First-principles data

## CsBaBi (space group P63/mmc)
r2SCAN+rVV10 results
compression modulus: 22 GPa

## TaZn3 (space group Pm-3m)
r2SCAN results
compression modulus: 146 GPa

## BaRu2P2 (space group I4/mmm)
PBE results
compression modulus: 90 GPa

## KY(CO3)2 (space group R-3)
r2SCAN+rVV10 results
compression modulus: 49 GPa

## Ge2SiO6 (space group C2)
r2SCAN+rVV10 results
compression modulus: 46 GPa

## CrFeCoGe (space group I-4m2)
r2SCAN results
compression modulus: 165 GPa

## TlAuCl6 (space group F-43m)
r2SCAN results
compression modulus: 12 GPa

## Cr3OsH2 (space group P-6m2)
PBE results
compression modulus: 279 GPa

## lithium fluoroborate (LiBF4) (space group Cmcm)
r2SCAN+rVV10 results
compression modulus: 37 GPa

## MnAlSi (space group P4/nmm)
r2SCAN results
compression modulus: 186 GPa

## Ca3GaAs3 (space group Pnma)
r2SCAN+rVV10 results
compression modulus: 52 GPa

## EuTa2W2C5 (space group R-3m)
r2SCAN results
compression modulus: 278 GPa